Within DD-PBE0 on HSE06 geometries, a complex of a gallium vacancy defect and a germanium-for-gallium substitution in gallium mononitride (GaN) (charge -1, spin 1/2, about Cs symmetry, nucleus: Ga with 4 N at 1.92 to 1.98 Å, 1.92 Å from the atom with the most spin, mean of 2 alike) (remark: the isotropic part lacks core polarization) is found to have a ⁶⁹Ga isotropic hyperfine coupling of -91.5 MHz and a dipolar hyperfine coupling T(⁶⁹Ga) (A∥ = A_iso + 2T) of 0.84 MHz. Within PBEsol on HSE06 geometries, a complex of a gallium vacancy defect and a silicon-for-gallium substitution in beta-gallium sesquioxide (charge -1, spin 1/2, on the Ga site with 4 O at a mean 1.84 Å and the Ga site with 4 O at a mean 1.84 Å, about Cs symmetry, nucleus: Ga with 4 O at 1.84 Å, 4.24 Å from the atom with the most spin) (remark: this charge is never the stable one; the isotropic part lacks core polarization) is found to have a ⁶⁹Ga isotropic hyperfine coupling of -9.25 MHz and a dipolar hyperfine coupling T(⁶⁹Ga) (A∥ = A_iso + 2T) of 3.35 MHz. Within DD-PBE0 on HSE06 geometries, a complex of a gallium vacancy defect and a silicon-for-gallium substitution in monoclinic indium gallium zinc oxide (InGaZnO4) (space group P2/m) (Ga and Zn ordered in rows, charge -1, spin 1/2, about C1 symmetry, nucleus: Ga with 5 O at 1.85 to 2.20 Å, 1.89 Å from the atom with the most spin) (remark: this charge is never the stable one; the isotropic part lacks core polarization) is found to have a ⁶⁹Ga isotropic hyperfine coupling of -90.4 MHz and a dipolar hyperfine coupling T(⁶⁹Ga) (A∥ = A_iso + 2T) of -0.84 MHz.